DFT results

| Compound | Space group | Case | Method | Distance from Ge to Zn (the 4 nearest Zn) [Å] | Stretching force constant between Ge and Zn (the 4 nearest Zn) [eV/Å²] |
|---|---|---|---|---|---|
| cubic ZnTe | F$\bar{4}$3m | germanium substituting for tellurium, charge -2 | r²SCAN | 2.36 | 7.3 |